First-principles data

Q: What does PBEsol+DMFT give for B2 NiMn (Pm-3m, No. 221)?
A: The largest persistent d-electron local moment in the paramagnet is 3.535 Bohr magnetons and the maximum instantaneous local moment of a d shell is 3.685 Bohr magnetons.

Task: estimate the PBEsol+DMFT result for Sc2Mn2CoAl (C2/m, No. 12).
Answer: largest persistent d-electron local moment in the paramagnet 1.104 Bohr magnetons, maximum instantaneous local moment of a d shell 2.292 Bohr magnetons and QP mass enhancement 2.017

Task: estimate the PBEsol+DMFT result for hexagonal chromium heminitride.
Answer: largest persistent d-electron local moment in the paramagnet 0.456 Bohr magnetons, maximum instantaneous local moment of a d shell 2.056 Bohr magnetons and QP mass enhancement 1.527

Q: What does PBEsol+DMFT give for CrMoCN (P-3m1)?
A: The largest persistent d-electron local moment in the paramagnet is 0.120 Bohr magnetons, the maximum instantaneous local moment of a d shell is 1.868 Bohr magnetons and the QP mass enhancement is 1.162.

Q: What does PBEsol+DMFT give for MnPdAl2 (P4/mmm, No. 123)?
A: The largest persistent d-electron local moment in the paramagnet is 2.146 Bohr magnetons and the maximum instantaneous local moment of a d shell is 2.679 Bohr magnetons.

Task: estimate the PBEsol+DMFT result for Hf2V4AsP (C2/m) (2 + 2 superlattice).
Answer: largest persistent d-electron local moment in the paramagnet 0.211 Bohr magnetons, maximum instantaneous local moment of a d shell 1.895 Bohr magnetons and QP mass enhancement 1.254

Task: estimate the PBEsol+DMFT result for HfMn2Co2Zn (P-4m2, No. 115) (2/2 superlattice).
Answer: largest persistent d-electron local moment in the paramagnet 1.218 Bohr magnetons, maximum instantaneous local moment of a d shell 2.303 Bohr magnetons and QP mass enhancement 2.176

Q: What does PBEsol+DMFT give for TiAg (Pmma, No. 51)?
A: The largest persistent d-electron local moment in the paramagnet is 0.673 Bohr magnetons, the maximum instantaneous local moment of a d shell is 1.799 Bohr magnetons and the QP mass enhancement is 1.655.

Q: What does PBEsol+DMFT give for MnS2 (manganese disulphide) (P63/mmc, No. 194)?
A: The largest persistent d-electron local moment in the paramagnet is 1.388 Bohr magnetons, the maximum instantaneous local moment of a d shell is 2.292 Bohr magnetons and the QP mass enhancement is 3.097.

Task: estimate the PBEsol+DMFT result for Ti2WAl2Ga (C2/m, No. 12).
Answer: largest persistent d-electron local moment in the paramagnet 0.196 Bohr magnetons, maximum instantaneous local moment of a d shell 1.607 Bohr magnetons and QP mass enhancement 1.175

Q: What does PBEsol+DMFT give for CaFeRuNi3 (P6/mmm) (1 + 1 superlattice)?
A: The largest persistent d-electron local moment in the paramagnet is 2.486 Bohr magnetons and the maximum instantaneous local moment of a d shell is 2.683 Bohr magnetons.

Task: estimate the PBEsol+DMFT result for CdTi2Si (R-3m, No. 166).
Answer: largest persistent d-electron local moment in the paramagnet 0.144 Bohr magnetons, maximum instantaneous local moment of a d shell 1.667 Bohr magnetons and QP mass enhancement 1.188

Q: What does PBEsol+DMFT give for MgMnSe2 (P4/mmm, No. 123) (3/3 superlattice) (remark: not the ground state)?
A: The largest persistent d-electron local moment in the paramagnet is 4.816 Bohr magnetons and the maximum instantaneous local moment of a d shell is 4.835 Bohr magnetons.

Q: What does PBEsol+DMFT give for Mn2Fe4SnSi (P4/nmm) (2 + 2 superlattice)?
A: The largest persistent d-electron local moment in the paramagnet is 2.991 Bohr magnetons and the maximum instantaneous local moment of a d shell is 3.264 Bohr magnetons.

Task: estimate the PBEsol+DMFT result for Mn4Fe2AlGa (Pmmm) (1 + 1 superlattice).
Answer: largest persistent d-electron local moment in the paramagnet 2.016 Bohr magnetons and maximum instantaneous local moment of a d shell 2.704 Bohr magnetons

Task: estimate the PBEsol+DMFT result for MnFe (Pm-3m, No. 221).
Answer: largest persistent d-electron local moment in the paramagnet 1.980 Bohr magnetons and maximum instantaneous local moment of a d shell 2.683 Bohr magnetons

Task: estimate the PBEsol+DMFT result for SrCaVO3 (P2/m, No. 10) (1/1 superlattice) (remark: not the ground state).
Answer: largest persistent d-electron local moment in the paramagnet 2.929 Bohr magnetons and maximum instantaneous local moment of a d shell 3.005 Bohr magnetons

Task: estimate the PBEsol+DMFT result for CrFeIrPt (Pmm2, No. 25) (1/1 superlattice) (remark: not the ground state).
Answer: largest persistent d-electron local moment in the paramagnet 2.786 Bohr magnetons and maximum instantaneous local moment of a d shell 3.243 Bohr magnetons

Task: estimate the PBEsol+DMFT result for Nb2WAl (P4/mmm).
Answer: largest persistent d-electron local moment in the paramagnet 0.129 Bohr magnetons, maximum instantaneous local moment of a d shell 1.733 Bohr magnetons and QP mass enhancement 1.089

Task: estimate the PBEsol+DMFT result for CrMnAsP (Pm, No. 6) (1/1 superlattice).
Answer: largest persistent d-electron local moment in the paramagnet 1.438 Bohr magnetons, maximum instantaneous local moment of a d shell 2.334 Bohr magnetons and QP mass enhancement 2.314

Q: What does PBEsol+DMFT give for La2CoNiCu2Si4 (P4mm, No. 99) (1/1 superlattice)?
A: The largest persistent d-electron local moment in the paramagnet is 0.115 Bohr magnetons, the maximum instantaneous local moment of a d shell is 1.364 Bohr magnetons and the QP mass enhancement is 1.124.

Q: What does PBEsol+DMFT give for Ni2Ga2Al (P-3m1, No. 164)?
A: The largest persistent d-electron local moment in the paramagnet is 0.027 Bohr magnetons, the maximum instantaneous local moment of a d shell is 0.952 Bohr magnetons and the QP mass enhancement is 1.123.

Task: estimate the PBEsol+DMFT result for CrFeIr6 (P4/mmm) (1 + 1 superlattice).
Answer: largest persistent d-electron local moment in the paramagnet 1.688 Bohr magnetons, maximum instantaneous local moment of a d shell 2.329 Bohr magnetons and QP mass enhancement 1.960

Q: What does PBEsol+DMFT give for TaVSi4 (P4/nmm, No. 129) (2/2 superlattice)?
A: The largest persistent d-electron local moment in the paramagnet is 0.157 Bohr magnetons, the maximum instantaneous local moment of a d shell is 1.839 Bohr magnetons and the QP mass enhancement is 1.113.